First-principles data

InGa4As5 (I-4) by PET-MAD-S 1.6+D3(BJ) (machine-learned potential) -> C44 48.76 GPa, isotropic Poisson ratio (VRH) 0.252, Vickers hardness (empirical model) 5.651 GPa, longitudinal sound velocity v_l (polycrystalline) 4.556 km s⁻¹, polycrystalline transverse sound velocity 2.624 km s⁻¹, θ_D^el 303.0 K
LuHf2Zr (P-6m2, hexagonal) by MACE-MPA-0 (machine-learned potential) -> C44 40.85 GPa, isotropic Poisson ratio (VRH) 0.279, longitudinal sound velocity v_l (polycrystalline) 3.524 km s⁻¹, polycrystalline transverse sound velocity 1.951 km s⁻¹, θ_D^el 224.1 K
MgIn (R-3m) by PET-MAD-S 1.6 (machine-learned potential) -> C44 21.32 GPa, isotropic Poisson ratio (VRH) 0.326, longitudinal sound velocity v_l (polycrystalline) 3.629 km s⁻¹, polycrystalline transverse sound velocity 1.844 km s⁻¹, θ_D^el 217.2 K
HfZr2N3 (P-3m1, trigonal) by PET-OMAD-S (machine-learned potential) -> C44 186.8 GPa, isotropic Poisson ratio (VRH) 0.262, longitudinal sound velocity v_l (polycrystalline) 6.773 km s⁻¹, polycrystalline transverse sound velocity 3.845 km s⁻¹, θ_D^el 561.5 K
Ca3SSe2 (P-6m2) by PET-OMat-S (machine-learned potential) -> C44 26.71 GPa
PbCdSe2 (R-3m, rhombohedral) by PET-OMAD-S (machine-learned potential) -> C44 29.05 GPa, isotropic Poisson ratio (VRH) 0.315, longitudinal sound velocity v_l (polycrystalline) 3.366 km s⁻¹, polycrystalline transverse sound velocity 1.748 km s⁻¹, θ_D^el 198.7 K
TaNbC2 (P4/mmm) by PET-OMat-S (machine-learned potential) -> C44 130.4 GPa
PdNiBi2 (P-3m1, trigonal) by MACE-MPA-0 (machine-learned potential) -> C44 42.15 GPa
Si2SnC (P31m) by PET-MAD-S 1.6 (machine-learned potential) -> C44 60.41 GPa, max. Γ phonon freq. (computed cell) 828.5 cm⁻¹, isotropic Poisson ratio (VRH) 0.242, longitudinal sound velocity v_l (polycrystalline) 6.731 km s⁻¹, polycrystalline transverse sound velocity 3.925 km s⁻¹, θ_D^el 502.1 K
ScInN2 (P4/mmm, tetragonal) by DFT-PBE -> C44 125.6 GPa
MnFeNi2 (I-4m2, tetragonal) by MEAM (force field) -> C44 79.02 GPa, isotropic Poisson ratio (VRH) 0.338, longitudinal sound velocity v_l (polycrystalline) 5.517 km s⁻¹, polycrystalline transverse sound velocity 2.732 km s⁻¹, θ_D^el 403.3 K
MnFeTe2 (P-3m1, trigonal) by PET-OMat-S (machine-learned potential) -> C44 44.80 GPa, isotropic Poisson ratio (VRH) 0.201, longitudinal sound velocity v_l (polycrystalline) 3.714 km s⁻¹, polycrystalline transverse sound velocity 2.273 km s⁻¹, θ_D^el 278.2 K